cubic gallium(III) arsenide, Si–vacancy complex (SiGa–VAs), charge +1, spin 1/2, about Cs symmetry, nucleus: As with 1 Si at 2.39 Å and 3 Ga at 2.49 Å, 2.39 Å from the atom with the most spin by r2SCAN on HSE06 geometries (remark: this charge is never the stable one) => ⁷⁵As NQCC 58.8 MHz, integrated spin magnetization in the atom's Voronoi volume 0.042 electrons